* hexagonal La2O3(0001) with 1.7 HCl nm⁻² adsorbed on the initially clean surface, in-plane supercell area: 1.20 nm2: HSE06//r²SCAN+rVV10 ΔV_vac relative to the unmodified surface, referenced to the bulk-like potential in the slab interior 0.37 eV
* initially bare InP(110), after adsorbing 2.7 Cl per nm², 1.47 nm² cell: rev-vdW-DF2//r²SCAN+rVV10 (remark: a rebuilt layer, which a real surface needn't reach; r2SCAN+rVV10 missed its lab check on level shifts) ΔV_vac relative to the unmodified surface, referenced to the bulk-like potential in the slab interior 0.98 eV
* initially unpassivated, dimerized germanium (100) in the buckled p(2×2) structure, after adsorbing 9.4 sulfur atoms per nm², in-plane supercell area: 1.28 nm2: HSE06//r²SCAN+rVV10 (remark: a rebuilt layer, which a real surface needn't reach; r2SCAN+rVV10 missed its lab check on level shifts) ΔV_vac relative to the unmodified surface, referenced to the bulk-like potential in the slab interior 1.42 eV
* GaN(0001) with F at three quarters of a monolayer relative to top Ga, after HF adsorption of 7.6 per nm², in-plane supercell area: 1.05 nm2: RPBE//r²SCAN+rVV10 (remark: a rebuilt layer, which a real surface needn't reach; the polar slab has an unscreened field) ΔV_vac relative to the unmodified surface, referenced to the bulk-like potential in the slab interior -0.32 eV
* AlN(0001) surface with 3/4 ML NH2 and 1/4 ML NH3 atop Al, after substitution of Br for 9.0 NH2 per nm², in-plane supercell area: 1.00 nm2: HSE06//r²SCAN+rVV10 (remark: a rebuilt layer, which a real surface needn't reach; the polar slab has an unscreened field) ΔV_vac relative to the unmodified surface, referenced to the bulk-like potential in the slab interior 3.23 eV
* initially adsorbate-free Si(111)-(2×2) with adatoms and rest atoms, bearing 5.9 adsorbed HBr per nm², in-plane supercell area: 1.53 nm2: RPBE//r²SCAN+rVV10 (remark: a rebuilt layer, which a real surface needn't reach; r2SCAN+rVV10 missed its lab check on level shifts) ΔV_vac relative to the unmodified surface, referenced to the bulk-like potential in the slab interior 0.43 eV
* 4H-SiC(11-20), clean before adsorbing 7.5 S nm⁻², in-plane supercell area: 1.07 nm2: HSE06//r²SCAN+rVV10 (remark: r2SCAN+rVV10 missed its lab check on level shifts) ΔV_vac relative to the unmodified surface, referenced to the bulk-like potential in the slab interior 0.33 eV
* initially bare α-Al2O3(1-102) with 6.6 × 10¹⁴ O atoms/cm² each replaced by 2 Br, in-plane supercell area: 1.22 nm2: HSE06//r²SCAN+rVV10 (remark: a rebuilt layer, which a real surface needn't reach) ΔV_vac relative to the unmodified surface, referenced to the bulk-like potential in the slab interior 1.88 eV